Calculated properties

PbY2O4 (Fd-3m)
functional: r2SCAN shifted to the HSE06 gap
refractive index at long wavelengths: 2.07
electronic permittivity: 4.30
refractive index at 589 nm: 2.14
Abbe number: 20
onset of direct absorption at 1 per μm: 4.12 eV
theoretical onset above band gap: 0.01 eV

FePaAsO5 (C2/c)
functional: r2SCAN+U shifted to the HSE06 gap
refractive index at long wavelengths: 2.05
electronic permittivity: 4.22
refractive index at 589 nm: 2.13
birefringence at long wavelengths: 0.071
birefringence at 589 nm: 0.086
Abbe number: 18

C$_7$H$_{12}$O$_4$ (C2, #5)
functional: r2SCAN+rVV10 shifted to the HSE06 gap
refractive index at long wavelengths: 1.56
electronic permittivity: 2.44
refractive index at 589 nm: 1.57
birefringence at long wavelengths: 0.041
birefringence at 589 nm: 0.042
Abbe number: 70

Ba$_3$RhO$_5$ (P4/mbm, #127)
functional: r2SCAN shifted to the HSE06 gap
refractive index at long wavelengths: 2.46
electronic permittivity: 6.07
refractive index at 589 nm: 2.33
birefringence at long wavelengths: 0.198
birefringence at 589 nm: 0.434
onset of direct absorption at 1 per μm: 1.23 eV